Computed values

The (103) surface of ScMn2B2 (space group I4/mmm) was studied in DFT-r2SCAN, where its work function equals 3.54 eV.
Within DFT-r2SCAN, a (100)-oriented surface of cubic TcTlZr2 (space group Fm-3m) is found to have a work function of 3.82 eV.
Within DFT-r2SCAN, a (100)-oriented surface of tetragonal Nb2ScSi2 (space group P4/mbm) is found to have a work function of 3.60 eV.
A (100)-oriented surface of cubic RhSn (space group P213) was studied in DFT-r2SCAN, where its work function equals 4.44 eV.